Within LDA, polar orthorhombic (Pca21) HfO2 with 50% Zr on the cation sites, the dopants filling adjacent cation planes in turn, normal to the a axis (stress-free, Hf16Zr16O64 cell, uniform polarization reversal with the polar and spacer layers swapping roles) (remark: not checked against measurements; another path to the same state is lower) is found to have a ferroelectric switching barrier of 145.7 meV per formula unit.
Within LDA, polar orthorhombic (Pca21) Hf0.5Zr0.5O2 with In on 3.12% of the cation sites and Ta on 3.12% of the cation sites (stress-free, one quasi-random Hf15Zr15InTaO64 cell, uniform polarization reversal with oxygen crossing the cation planes, through Pbcm) (remark: not checked against measurements) is found to have a ferroelectric switching barrier of 146.6 meV per formula unit, an energy offset of the reversed-polarization state from the starting state, without dopant migration of 0.1 meV per formula unit and a spontaneous polarization Ps (half the switched charge along c) of 67.0 μC cm⁻².
Within HSE06 on r2SCAN+rVV10 geometries, wurtzite AlN co-doped with Ca (8.33% of cation sites) and Si (8.33% of cation sites) ((0001) film at -2% biaxial strain, one quasi-random Al40Ca4Si4N48 cell, lowest unconstrained path found for polarization reversal in 48 formula units) (remark: not checked against measurements) is found to have a ferroelectric switching barrier of 88.2 meV per formula unit.
polar orthorhombic (Pca21) ZrO2 with Nb on 12.5% of the cation sites and N on 6.25% of the anion sites (stress-free, one quasi-random Zr28Nb4O60N4 cell, uniform polarization reversal with oxygen crossing the cation planes, through Pbcm) was studied in PBEsol (remark: not checked against measurements), where its ferroelectric switching barrier equals 117.1 meV per formula unit, its energy offset of the reversed-polarization state from the starting state, without dopant migration equals 5.3 meV per formula unit and its spontaneous polarization Ps (half the switched charge along c) equals 65.6 μC cm⁻².
polar orthorhombic (Pca21) Hf0.5Zr0.5O2 with Gd on 6.25% of the cation sites and compensating vacancies on 1.56% of the O sites ((111) film at +2% biaxial strain, one quasi-random Hf15Zr15Gd2O63 cell, uniform polarization reversal with oxygen crossing the cation planes, through Pbcm) was studied in r2SCAN+rVV10 (remark: not checked against measurements), where its ferroelectric switching barrier equals 155.6 meV per formula unit, its energy offset of the reversed-polarization state from the starting state, without dopant migration equals -1.9 meV per formula unit, its spontaneous polarization Ps (half the switched charge along c) equals 69.7 μC cm⁻² and its spontaneous polarization in the film thickness direction equals 39.6 μC cm⁻².
Within HSE06 on r2SCAN+rVV10 geometries, polar orthorhombic (Pca21) ZrO2 with Sr on 3.12% of the cation sites and compensating vacancies on 1.56% of the O sites ((001) film at -3% biaxial strain, one quasi-random Zr31SrO63 cell, uniform polarization reversal with oxygen crossing the cation planes, through Pbcm) (remark: not checked against measurements) is found to have a ferroelectric switching barrier of 120.7 meV per formula unit.
polar orthorhombic (Pca21) HfO2 with Mn on 3.12% of the cation sites and compensating vacancies on 1.56% of the O sites (stress-free, one quasi-random Hf31MnO63 cell, uniform polarization reversal with oxygen crossing the cation planes, through Pbcm) was studied in r2SCAN+rVV10 (remark: not checked against measurements), where its ferroelectric switching barrier equals 161.0 meV per formula unit, its energy offset of the reversed-polarization state from the starting state, without dopant migration equals 0.0 meV per formula unit and its spontaneous polarization Ps (half the switched charge along c) equals 66.5 μC cm⁻².
Within LDA, polar orthorhombic (Pca21) HfO2 with La on 3.12% of the cation sites, Sc on 3.12% of the cation sites and compensating vacancies on 1.56% of the O sites (stress-free, one quasi-random Hf30LaScO63 cell, uniform polarization reversal with oxygen crossing the cation planes, through Pbcm) (remark: not checked against measurements) is found to have a ferroelectric switching barrier of 155.0 meV per formula unit, an energy offset of the reversed-polarization state from the starting state, without dopant migration of -2.0 meV per formula unit and a spontaneous polarization Ps (half the switched charge along c) of 66.0 μC cm⁻².
wurtzite AlN co-doped with Ca (25% of cation sites) and Hf (25% of cation sites) (stress-free, one quasi-random Al24Ca12Hf12N48 cell, lowest unconstrained path found for polarization reversal in 48 formula units) was studied in r2SCAN+rVV10 (remark: not checked against measurements), where its ferroelectric switching barrier equals 35.6 meV per formula unit.
Within HSE06 on r2SCAN+rVV10 geometries, polar orthorhombic (Pca21) Hf0.5Zr0.5O2 with Y on 6.25% of the cation sites and compensating vacancies on 1.56% of the O sites (stress-free, one quasi-random Hf15Zr15Y2O63 cell, uniform polarization reversal with oxygen crossing the cation planes, through Pbcm) (remark: not checked against measurements) is found to have a ferroelectric switching barrier of 176.8 meV per formula unit.
wurtzite AlN containing 29.2 at.% scandium relative to total cations (stress-free, one quasi-random Al34Sc14N48 cell, lowest unconstrained path found for polarization reversal in 48 formula units) was studied in PBEsol (remark: not checked against measurements), where its ferroelectric switching barrier equals 65.4 meV per formula unit.
Within r2SCAN+rVV10, polar orthorhombic ZrO2 (space group Pca2_1) with 6.25% of the cations replaced by Y and 6.25% by Ta ((001) film at -2% biaxial strain, one quasi-random Zr28Y2Ta2O64 cell, uniform polarization reversal with the polar and spacer layers swapping roles) (remark: not checked against measurements) is found to have a ferroelectric switching barrier of 40.2 meV per formula unit, an energy offset of the reversed-polarization state from the starting state, without dopant migration of -2.0 meV per formula unit and a spontaneous polarization Ps (half the switched charge along c) of 59.9 μC cm⁻².
polar orthorhombic (Pca21) ZrO2 with Al on 3.12% of the cation sites, Sc on 3.12% of the cation sites and compensating vacancies on 1.56% of the O sites (stress-free, one quasi-random Zr30AlScO63 cell, lowest unconstrained path found for polarization reversal in 32 formula units) was studied in r2SCAN+rVV10 (remark: not checked against measurements), where its ferroelectric switching barrier equals 29.7 meV per formula unit.
Within HSE06 on r2SCAN+rVV10 geometries, polar orthorhombic (Pca21) ZrO2 with Y on 6.25% of the cation sites and compensating vacancies on 1.56% of the O sites ((001) film at +1% biaxial strain, one quasi-random Zr30Y2O63 cell, uniform polarization reversal with oxygen crossing the cation planes, through Pbcm) (remark: not checked against measurements) is found to have a ferroelectric switching barrier of 172.7 meV per formula unit.
Within r2SCAN, wurtzite AlN with Ca on 4.17% of the cation sites and Hf on 4.17% of the cation sites (stress-free, one quasi-random Al44Ca2Hf2N48 cell, uniform polarization reversal through the layered hexagonal structure) (remark: not checked against measurements) is found to have a ferroelectric switching barrier of 211.8 meV per formula unit, an energy offset of the reversed-polarization state from the starting state, without dopant migration of 6.6 meV per formula unit and a spontaneous polarization Ps (half the switched charge along c) of 128.5 μC cm⁻².
Within PBEsol, wurtzite Al0.67Sc0.33N with silicon substituted on 6.25% of cation sites and a compensating cation-vacancy concentration of 2.08% of cation sites (stress-free, one quasi-random Al28Sc16Si3N48 cell, uniform polarization reversal through the layered hexagonal structure) (remark: not checked against measurements) is found to have a ferroelectric switching barrier of 77.7 meV per formula unit, an energy offset of the reversed-polarization state from the starting state, without dopant migration of -3.1 meV per formula unit and a spontaneous polarization Ps (half the switched charge along c) of 110.5 μC cm⁻².
Within r2SCAN+rVV10, wurtzite GaN co-doped with Li (8.33% of cation sites) and Nb (8.33% of cation sites) (stress-free, one quasi-random Ga40Li4Nb4N48 cell, uniform polarization reversal through the layered hexagonal structure) (remark: not checked against measurements) is found to have a ferroelectric switching barrier of 269.7 meV per formula unit, an energy offset of the reversed-polarization state from the starting state, without dopant migration of -6.3 meV per formula unit and a spontaneous polarization Ps (half the switched charge along c) of 123.2 μC cm⁻².
wurtzite AlN co-doped with Mg (16.7% of cation sites) and Ta (8.33% of cation sites) ((0001) film at -1% biaxial strain, one quasi-random Al36Mg8Ta4N48 cell, lowest unconstrained path found for polarization reversal in 48 formula units) was studied in r2SCAN+rVV10 (remark: not checked against measurements), where its ferroelectric switching barrier equals 85.8 meV per formula unit.
Within HSE06 on r2SCAN+rVV10 geometries, wurtzite Al0.75Sc0.25N with titanium substituted on 12.5% of cation sites and a compensating cation-vacancy concentration of 4.17% of cation sites (stress-free, one quasi-random Al28Sc12Ti6N48 cell, uniform polarization reversal through the layered hexagonal structure) (remark: not checked against measurements) is found to have a ferroelectric switching barrier of 43.3 meV per formula unit.
wurtzite Al0.83Sc0.17N containing 2.08 at.% yttrium relative to total cations (stress-free, one quasi-random Al39Sc8YN48 cell, uniform polarization reversal through the layered hexagonal structure) was studied in LDA (remark: not checked against measurements), where its ferroelectric switching barrier equals 112.7 meV per formula unit and its energy offset of the reversed-polarization state from the starting state, without dopant migration equals 1.3 meV per formula unit.
Within r2SCAN+rVV10, wurtzite Al0.83Sc0.17N with Ga on 33.3% of the cation sites (stress-free, one quasi-random Al24Ga16Sc8N48 cell, uniform polarization reversal through the layered hexagonal structure) (remark: not checked against measurements) is found to have a ferroelectric switching barrier of 249.2 meV per formula unit and an energy offset of the reversed-polarization state from the starting state, without dopant migration of 1.9 meV per formula unit.
Within r2SCAN+rVV10, Gd,F-codoped polar orthorhombic Hf0.5Zr0.5O2 (Pca2₁) with Gd on 6.25% of cation sites and F on 3.12% of anion sites (stress-free, one quasi-random Hf15Zr15Gd2O62F2 cell, uniform polarization reversal with the polar and spacer layers swapping roles) (remark: not checked against measurements) is found to have a ferroelectric switching barrier of 71.6 meV per formula unit, an energy offset of the reversed-polarization state from the starting state, without dopant migration of 35.3 meV per formula unit and a spontaneous polarization Ps (half the switched charge along c) of 51.0 μC cm⁻².
wurtzite AlN containing 8.33 at.% scandium relative to total cations ((0001) film at -1% biaxial strain, one quasi-random Al44Sc4N48 cell, uniform polarization reversal through the layered hexagonal structure) was studied in HSE06 on r2SCAN+rVV10 geometries (remark: not checked against measurements), where its ferroelectric switching barrier equals 455.9 meV per formula unit.
wurtzite Al0.67Sc0.33N containing 8.33 at.% boron relative to total cations ((0001) film at -3% biaxial strain, one quasi-random Al28Sc16B4N48 cell, lowest unconstrained path found for polarization reversal in 48 formula units) was studied in LDA (remark: not checked against measurements), where its ferroelectric switching barrier equals 43.4 meV per formula unit.
Within r2SCAN, polar orthorhombic ZrO2 (space group Pca2_1) with 3.12% of the cations replaced by Lu and 3.12% by Nb (stress-free, one quasi-random Zr30LuNbO64 cell, uniform polarization reversal with oxygen crossing the cation planes, through Pbcm) (remark: not checked against measurements) is found to have a ferroelectric switching barrier of 142.1 meV per formula unit, an energy offset of the reversed-polarization state from the starting state, without dopant migration of 0.2 meV per formula unit and a spontaneous polarization Ps (half the switched charge along c) of 68.0 μC cm⁻².
the polar Pca2₁ phase of Hf0.5Zr0.5O2 with 6.25 cat.% Te (stress-free, one quasi-random Hf15Zr15Te2O64 cell, uniform polarization reversal with the polar and spacer layers swapping roles) was studied in PBEsol (remark: not checked against measurements; another path to the same state is lower), where its ferroelectric switching barrier equals 95.4 meV per formula unit.
Within PBEsol, polar orthorhombic HfO2 (space group Pca2_1) with 6.25% of the cations replaced by Gd and 6.25% by Nb (stress-free, one quasi-random Hf28Gd2Nb2O64 cell, uniform polarization reversal with oxygen crossing the cation planes, through Pbcm) (remark: not checked against measurements) is found to have a ferroelectric switching barrier of 154.5 meV per formula unit, an energy offset of the reversed-polarization state from the starting state, without dopant migration of 1.3 meV per formula unit and a spontaneous polarization Ps (half the switched charge along c) of 67.4 μC cm⁻².
wurtzite AlN co-doped with Zn (16.7% of cation sites) and V (8.33% of cation sites) (stress-free, one quasi-random Al36Zn8V4N48 cell, uniform polarization reversal through the layered hexagonal structure) was studied in LDA (remark: not checked against measurements; a structure has almost no gap, so the k-mesh may be too coarse), where its ferroelectric switching barrier equals 186.2 meV per formula unit and its energy offset of the reversed-polarization state from the starting state, without dopant migration equals 3.7 meV per formula unit.
polar orthorhombic (Pca21) Hf0.5Zr0.5O2 with Sc on 6.25% of the cation sites and compensating vacancies on 1.56% of the O sites ((111) film at +1% biaxial strain, one quasi-random Hf15Zr15Sc2O63 cell, uniform polarization reversal with the polar and spacer layers swapping roles) was studied in r2SCAN+rVV10 (remark: not checked against measurements), where its ferroelectric switching barrier equals 45.6 meV per formula unit, its energy offset of the reversed-polarization state from the starting state, without dopant migration equals 9.0 meV per formula unit, its spontaneous polarization Ps (half the switched charge along c) equals 47.5 μC cm⁻² and its spontaneous polarization in the film thickness direction equals 27.3 μC cm⁻².
Within r2SCAN+rVV10, polar orthorhombic (space group No. 29) HfO2 co-substituted with La (12.5% of cation sites) and Ce (6.25% of cation sites) plus compensating O-site vacancies (3.12% of O sites) (stress-free, one quasi-random Hf26La4Ce2O62 cell, uniform polarization reversal with the polar and spacer layers swapping roles) (remark: not checked against measurements; the polar phase is strongly distorted) is found to have a ferroelectric switching barrier of 36.6 meV per formula unit, an energy offset of the reversed-polarization state from the starting state, without dopant migration of 10.9 meV per formula unit and a spontaneous polarization Ps (half the switched charge along c) of 30.4 μC cm⁻².
Within LDA, wurtzite GaN containing 8.33 at.% yttrium relative to total cations ((0001) film at -1% biaxial strain, one quasi-random Ga44Y4N48 cell, lowest unconstrained path found for polarization reversal in 48 formula units) (remark: not checked against measurements) is found to have a ferroelectric switching barrier of 105.2 meV per formula unit.
wurtzite Ga0.75Sc0.25N containing 4.17 at.% gadolinium relative to total cations (stress-free, one quasi-random Ga34Sc12Gd2N48 cell, lowest unconstrained path found for polarization reversal in 48 formula units) was studied in PBEsol (remark: not checked against measurements), where its ferroelectric switching barrier equals 80.5 meV per formula unit.